First-principles data

1. ordered Ni<sub>2</sub>Ge<sub>0.5</sub>Si<sub>0.5</sub> in P-6, No. 174, interstitial carbon atom (C<sub>i</sub>): r²SCAN binding energy E<sub>b</sub> of one inserted C atom -3.03 eV, partial atomic volume of a single added C atom 8.1 Å3, change in total magnetization of the cell upon insertion of one C atom 0.00 Bohr magnetons